BI(a) → B(a) + I(a) dissociation step on the Mo(110) facet | rev-vdW-DF2 (remark: this method missed its lab check; no saddle was found on the path) | E_max(proposed path) − E(adsorbed reactant) 0.00 eV